An O atom (bonded to 3 Ga; 2.55 Å from the defect) (the lower in shift of 2 such) at an O vacancy holding one H (charge +1; as H on metal; the missing O was bonded to 3 Ga; nearest metals Ga at 1.9 Å, Ga at 2.1 Å, Ga at 2.1 Å, Ga at 3.0 Å and Ga at 3.2 Å) in amorphous Ga2O3 was studied in r2SCAN (remark: not checked against measurements; a learned potential made the glass; without the cell's charged background, about 0.2 eV higher per unit of positive charge; with the core hole its sign may differ), where its ΔEB(O 1s, initial state) with respect to the pristine-film O average equals -0.40 eV and its O 1s BE shift (initial state only, same atom, defective minus pristine) equals 0.32 eV.
A Zn atom (bonded to 4 O; 3.74 Å from the defect) at an O vacancy holding one H (charge -1; as H on metal; the missing O was bonded to 1 Ga and 2 Zn; nearest metals Ga at 1.8 Å, Zn at 1.9 Å, Zn at 2.5 Å, Ga at 2.9 Å and Zn at 3.4 Å) in amorphous In-Ga-Zn oxide (In:Ga:Zn = 1:3:6) was studied in LAK on r2SCAN geometries (remark: such values missed their lab check; a learned potential made the glass; it may ionize in a larger cell; metals trap two of the electrons, and in HSE06 such forms are almost never as stable as charge +1), where its C_Q (e²qQ/h) of ⁶⁷Zn equals -25.8 MHz.
Within r2SCAN+rVV10//rev-vdW-DF2, the elementary step Rh(acac)2* → Rh(CH3C(O)CHC(CH2)O)(acac)* + H* over Rh(100) (acac: acetylacetonate) (remark: this method puts whole depositions too far uphill) is found to have a ΔE of reaction with adsorbates at infinite separation of -0.43 eV.
an O-vacancy complex with 2 N in place of 2 neighboring O, near the interface between amorphous SiO2 and the amorphous InGaZnO4 beneath it (within non-crystalline SiO2, 1.6 Å from interface no. 1) was studied in TASK (remark: one site in one model; shallow levels aren't counted; includes a wider rearrangement of the stack), where its stable charge state at the a-InGaZnO4 VBM equals 4 e and its equilibrium charge state at EF = EC in a-InGaZnO4 equals 0.00 e.
Within r2SCAN on HSE06 geometries, Ti on Hf's site next to Y on Hf's site in HfO2 (space group Pca21) (charge 0, spin 1/2, about C1 symmetry, nucleus: O with 1 Ti at 1.88 Å, 1 Hf at 2.22 Å and 1 Y at 2.55 Å, 2.25 Å from the atom with the most spin) (remark: a lower, rearranged state exists; the electron may be partly the host's own; in a test radical the isotropic part was over 25% off the all-electron value) is found to have a ¹⁷O isotropic hyperfine coupling constant of -62.9 MHz and a ¹⁷O anisotropic HFCC A_aniso (A∥ = A_iso + 2A_aniso) of -58.2 MHz.
Within TASK on r2SCAN geometries, Sc-doped InGaZnO4 (R3m, 11.1% of Ga sites substituted, 1.4×10²¹ cm⁻³) (crystal with separate Ga and Zn layers, neutral dopants in a periodic supercell, undoped r2SCAN lattice parameters, without SOC) (remark: not checked against measurements) is found to have a number of delocalized host-band carriers per dopant atom of 0.00.
Within rev-vdW-DF2, the band of the skeletal bend at Ge bonded to three Ge and N (one mode per cell) at the reacting site after the step Hf(NEtMe)4 → Hf(NEtMe)3* + NEtMe* on clean (100) face of germanium with p(2×2)-ordered buckled dimers (1.3 nm² surface cell) (remark: not checked against measurements; the product may have lower forms) is found to have an out-of-plane IR intensity per cell of 0.3 km/mol.
A Zn atom (bonded to 4 O; 2.95 Å from the defect) at interstitial H (charge -1; as a hydroxyl; nearest metals In at 2.3 Å, Zn at 2.5 Å, In at 2.5 Å, In at 2.7 Å and Zn at 3.0 Å) in a-In–Ga–Zn–O with cation ratio In:Ga:Zn = 5:1:3 was studied in r2SCAN (remark: such values missed their lab check; a learned potential made the glass; metals trap two of the electrons, and in HSE06 such forms are almost never as stable as charge +1; includes a lasting rearrangement of the glass), where its C_Q (e²qQ/h) of ⁶⁷Zn equals -17.8 MHz and its quadrupolar asymmetry parameter ηQ equals 0.54.
the hydroxylated (111) surface of MgO bearing 13.1 bridging OH groups per nm², following uptake of 2.2 HCl molecules per nm² (0.92 nm² supercell) was studied in r2SCAN+rVV10, where its mean Bader charge (added Cl held by hydrogen bonds alone) equals -0.69 e.
Within HSE06 + one-dimensional multiphonon theory, a vacancy of Y in cubic Y2O3 (space group Ia-3) (on the Y site with 6 O neighbours at a mean 2.28 Å, net spin 0 μB at charge -1 and 1 μB at charge -2, in a metastable form at charge -1) (remark: one charge is never the lowest (negative U); a lower electronic state was found; one charge would lose its carrier to a band; the host also self-traps holes; other routes probably dominate; such values missed their lab check badly, and real capture can be far faster) is found to have a direct MPE hole capture cross section at 300 K (initial charge -2) of 3e-17 cm², a direct MPE hole capture cross section at 150 K (initial charge -2) of 5.5e-20 cm², a direct MPE hole capture cross section at 450 K (initial charge -2) of 2.9e-16 cm², a Cp (300 K, direct multiphonon capture, defect charge q = -2 before capture) of 2e-10 cm³/s and an Ea of the hole-capture cross-section σp(T) around 300 K (initial charge state q = -2) of 0.18 eV.
Within harmonic transition-state theory on r2SCAN+rVV10//rev-vdW-DF2, the decomposition of Al(CH3)2Cl* to Al(CH3)2* + Cl* over Al/Ni-terminated NiAl(110) in the presence of coadsorbed PF3 (3.2 nm⁻²) (supercell area of 0.94 nm²) (remark: the same calculation in rev-vdW-DF2 missed its lab check on clean surfaces' barriers; it may split as it lands; no saddle was found on the path; may be too fast, as any rise to the separated fragments isn't counted) is found to have a log10 k_fwd (s⁻¹) at 200 °C of 12.4, a log10 k_fwd (s⁻¹) at 300 °C of 12.6 and a log10 k_fwd (s⁻¹) at 400 °C of 12.7.
the second intermediate in the aqueous cleavage of the Si-O bond of SiF3-OGa(OH)2(H2O) (a cluster model of a silicate of Ga) by F⁻ (3 further explicit waters, etchant at 1 mol/L, associative path; at this point: adduct) was studied in B3LYP-D4/C-PCM, where its Si–O distance to the leaving group equals 1.689 Å.
The complex formed by a beryllium-on-boron substitution and a nitrogen-on-boron antisite (Be_B–N_B) in h-BN (space group P63/mmc) (at the measured lattice, charge 0, spin 1/2, about Cs symmetry, nucleus: N with 3 B at 1.43 to 1.44 Å, 2.89 Å from the atom with the most spin) was studied in DD-PBE0 on HSE06 geometries (remark: the sign means little, as η is near 1), where its CQ(¹⁴N) equals -0.19 MHz.
An O atom (bonded to 4 In; 2.61 Å from the defect) at interstitial H (charge +1; as a hydroxyl; nearest metals Zn at 2.4 Å, In at 2.6 Å, Zn at 2.7 Å, In at 2.7 Å and In at 2.8 Å) in amorphous In-Zn-O with In:Zn = 5:1 was studied in r2SCAN (remark: such values missed their lab check; a learned potential made the glass), where its ¹⁷O NMR quadrupolar coupling parameter C_Q equals 3.62 MHz and its quadrupolar asymmetry parameter ηQ equals 0.30.
Within RPBE//rev-vdW-DF2, the reaction Ir(C2H4)2(Cp)* → Ir(cyclo[CCHCHCHCH])(C2H4)2* + H* on Ir(111) precovered with 1.9 (Cp) per nm² (supercell area of 1.61 nm²) (remark: the layer has a lower arrangement that the search missed; the barrier may be too high, as the path starts above the reactants' lowest state; the reactant is unbound in this method, so this means little) is found to have a forward activation barrier from the adsorbed reactant of 0.72 eV.
The complex formed by a carbon-on-nitrogen substitution and a calcium-on-aluminum substitution (C_N–Ca_Al) in wurtzite AlN (charge +1, spin 1/2, about Cs symmetry, nucleus: Ca with 3 N at 2.17 to 2.23 Å and 1 C at 2.31 Å, part of the defect, 2.23 Å from the atom with the most spin) was studied in r2SCAN on HSE06 geometries (remark: this charge is never the stable one), where its Voronoi spin population of the atom equals 0.048 electrons.
Within PBEsol, the polar Pca2₁ phase of HfO2 with 3.12 cat.% Ca and 3.12 cat.% Mo (zero external stress, single Hf30CaMoO64 SQS cell, concerted ferroelectric switching via tetragonal geometry) (remark: the same calculation in r2SCAN+rVV10 missed its lab check; real films switch at far lower fields) is found to have an intrinsic coercive field for forward switching, from the steepest slope of the energy path of 15.2 MV/cm and an Ec (intrinsic, max. path slope, backward) of 13.6 MV/cm.
the reaction TaCp(CO)4* → Ta(cyclo[CCHCHCHCH])(CO)4* + H* on N-terminated ε-TaN(10-11) was studied in optB88-vdW//rev-vdW-DF2 (remark: the same calculation in rev-vdW-DF2 missed its lab check; a lower path, on which other bonds change too, may exist), where its forward activation barrier from the adsorbed reactant equals 0.71 eV and its ETS relative to the gas-phase reactant equals -3.19 eV.
Within RPBE//rev-vdW-DF2, Si3H8* → SiH3SiH2SiH2* + H*, Ni/Si-terminated NiSi(111), 1.9 acac nm⁻² precoverage (1.54 nm² cell, acac: acetylacetonate) (remark: the clean surface's cell may differ in width; it binds differently on the clean surface) is found to have a TS energy shift, covered minus clean surface, gas-referenced of 0.43 eV.
Within HSE06, the complex formed by an aluminum-on-silicon substitution and fluorine in an interstitial position (Al_Si–F_i) in 4H-SiC (at a hexagonal (h) Si lattice site, total spin moment 0 μB in the 0 charge state and 1 μB in the -1 charge state, a metastable rather than ground state in the 0 charge state) (remark: one charge is never the lowest (negative U); the carrier changes its orbital on the way; one vibration describes it poorly; such barriers missed their lab check, and real ones can be far lower) is found to have a classical barrier for hole capture at charge state -1 (configuration-coordinate diagram) of 0.00 eV.
cubic InAs (space group F-43m) ([111] compression with full transverse and shear relaxation) was studied in r2SCAN (remark: past the first instability in r2SCAN), where its ε_trans along [1-10] at ε_axial = −20% equals 6.1 %, its ε_trans along [1-10] at ε_axial = −22% equals 6.9 %, its ε_trans along [1-10] at ε_axial = −24% equals 7.6 % and its ε_trans along [1-10] at ε_axial = −26% equals 8.6 %.
Within harmonic transition-state theory on RPBE//rev-vdW-DF2, the reaction Mo(cyclo[CCHCHCHCH])(CO)2(NO)* → Mo(CO)2(NO)* + cyclo[CCHCHCHCH]* on Mo(321) (remark: an adsorbate's ring lies on the surface, and has nearly left its metal) is found to have a log10 k_fwd (s⁻¹) at 200 °C of 1.5, a log10 k_fwd (s⁻¹) at 300 °C of 3.5 and a log10 k_fwd (s⁻¹) at 400 °C of 5.0.
Within HISS, a Si dangling bond back-bonded to two O atoms and one Si atom near the SiO2/Si0.75Ge0.25(110) interface (Si0.75Ge0.25 strained to Si) (1.4 Å into the amorphous SiO2 from interface 1, total charge 0, reaction: Si-F + H2O → Si-OH + HF) (remark: one path at one site in one model; an end point may not be fully relaxed; the path dips below its start; the reactants have a lower arrangement; not checked against measurements) is found to have an activation energy of the forward reaction of 0.53 eV and a reaction energy, ΔE of -0.51 eV.
a short-circuited RuO2(100)/Hf0.5Zr0.5O2(001)/RuO2(100) capacitor with a polar Pca2_1 film and O-terminated electrodes (8 cation planes thick, ordered alloy, rutile RuO2 strained to fit the film, abrupt single-domain model, polarization counted from cubic fluorite, with 1 O removed for each outermost cation at its top interface, polarized away from the top interface) was studied in PBEsol on r2SCAN+rVV10 geometries (remark: the same calculation in HSE06 missed its lab check; an electrode reconstructed; sensitive to spin), where its EC − EF at the interface that the polarisation points away from equals 1.90 eV, its electron barrier Φe at the interface with positive bound polarization charge equals 1.49 eV, its p-type Schottky barrier with polarisation pointing away from the interface equals 2.13 eV and its p-type Schottky barrier with polarisation pointing towards the interface equals 2.54 eV.
The band of the C-C stretch of CH3 bonded to C (mixed with the symmetric N-C stretch of CH2 bonded to C and N; rock of CH3 bonded to C; the 2nd highest in wavenumber of 3 such; one mode per cell) at the reacting site after the step O-H* + SiMe3(NEt2) → O-SiMe2(NEt2)* + CH4 on hydroxylated α-cristobalite SiO2(101) (single silanols, 4.9 OH/nm²) (1.6 nm² surface cell) was studied in PBEsol (remark: not checked against measurements; the product may have lower forms; rough, from few k-points), where its in-plane infrared intensity Ix + Iy per cell equals 28 km/mol.
Within r2SCAN+rVV10, rutile TiO2 with 3 B for Ti and 1 interstitial B in 12 formula units (lowest arrangement found, stress-free, space group P1, the ideal rutile cell's axes a ≤ b) (remark: not checked against measurements; the rutile cell is partly reconstructed; the rutile cell can't hold a distortion that may lower it) is found to have a lattice parameter along the a axis of 4.570 Å, a unit-cell dimension b of 4.721 Å, a unit cell parameter c of 2.849 Å, a unit-cell volume per formula unit (V/Z) of 30.73 Å³ and a max(abs(α − 90°), abs(β − 90°), abs(γ − 90°)) of 0.7 °.
An erbium-on-gallium substitution (Er_Ga) in zinc-blende GaSb (neutral charge state, relaxed off-site Er, interstitial-vacancy-like configuration) was studied in r2SCAN + T-matrix and Boltzmann transport (remark: this method missed its lab check), where its lattice thermal conductivity (LTC) with 1 × 10^17 defects/cm^3 at T = 300 K equals 35.8 W/m-K, its lattice thermal conductivity (LTC) with 1 × 10^18 defects/cm^3 at T = 300 K equals 33.0 W/m-K, its lattice thermal conductivity at 300 K for a defect concentration of 1 × 10¹⁹ cm⁻³ equals 23.1 W/m-K, its κph (T = 300 K, N_def = 1 × 10²⁰ cm⁻³) equals 10.6 W/m-K and its κL at 300 K with 1 × 10²¹ defects/cm³ equals 3.97 W/m-K.
Within r2SCAN+rVV10, a C atom (bonded to O and 2 C, and to Pd of the surface; C-O 1.33 Å, C-C 1.47 to 1.53 Å, C-surface Pd 2.12 Å) of intact adsorbed hexafluoroacetylacetone (enol) on adsorbate-free Pd (111) facet (0.95 nm⁻² coverage) is found to have a perpendicular height above the outermost heavy atom of the adsorbate-free substrate of 2.1 Å.
Within HSE06, a sodium-on-zinc substitution (Na_Zn) in tetragonal ordered Mg0.5Zn0.5Se (space group P-4m2) (chemically ordered alloy) (remark: this charge state isn't settled) is found to have a shortest Na–Se bond length, q = +1 of 2.60 Å, a Na displacement from the ideal lattice site, charge state +1 of 0.78 Å, a shortest Na–Se bond length, q = -1 of 2.69 Å and a Na displacement from the ideal lattice site, charge state -1 of 0.02 Å.
Si (Fd-3m) with Be on 3.12% of the Si sites (1.5×10²¹ cm⁻³) (periodic array of neutral dopants, at the undoped r2SCAN lattice, no spin-orbit coupling) was studied in r2SCAN (remark: the same calculation in HSE06 missed its lab check), where its calculated change in Eg on adding as many holes to the undoped host in jellium equals 0.063 eV, its Drude effective mass of the pure host with as many valence-band holes on a homogeneous negative background equals 0.438 m_0 and its bare plasma energy of the undoped host with the same number of holes in jellium equals 3.12 eV.
the gas-phase oxidative addition NbHCp2 + SiH2Cl2 → NbH(SiH2Cl)Cp2Cl was studied in ωB97M-V on a saddle from the learned potential OrbMol-v2 (remark: not checked against measurements; DFT didn't confirm this saddle), where its triplet-path TS energy relative to the isolated reactants (electronic, no ZPE) equals 135.5 kJ/mol.
Within LAK on r2SCAN geometries, an O atom (bonded to 2 In and 2 Zn; 2.52 Å from the defect) at an O vacancy holding one H (charge -1; as H on metal; the missing O was bonded to 3 In and 1 Zn; nearest metals In at 1.9 Å, In at 2.1 Å, In at 2.6 Å, Zn at 2.7 Å and In at 2.9 Å) in amorphous In-Zn-O with In:Zn = 2:1 (remark: such values missed their lab check; a learned potential made the glass; it may ionize in a larger cell; metals trap two of the electrons, and in HSE06 such forms are almost never as stable as charge +1) is found to have a ¹⁷O NMR quadrupolar coupling parameter C_Q of 2.81 MHz.